Simulation summary

[HSE06 on r²SCAN+rVV10 geometries] a free-standing (001) film of 3 cation layers cut from polar orthorhombic (Pca21) HfO2, polar axis c, bare (remark: not checked against measurements; includes the effect of the field from its faces' net charge; it may have no barrier to the lower form; only metastable): surface excess energy per unit area relative to the parent crystal, averaged over both sides = 2.269 J m⁻², excess energy over the monoclinic bulk crystal (space group P21/c) = 1309.5 meV per cation